| compound | symmetry | system | theory | density of states within about 0.4 eV of the Fermi level [states/eV per atom] |
|---|---|---|---|---|
| AuCuSn2 | P3m1 | antimony incorporated on the tin sublattice (site 1 of 8), 1 out of 24 | HSE | 0.301 |
| Pd8CuAuIn6 | I4/mmm | - | OFR2 | 0.353 |
| Pd3Au12In | P4/mmm | neutral native gold interstitial, 32-atom simulation cell | HSE | 0.234 |
| SrAuAg2 | R3m | - | r²SCAN-L | 0.322 |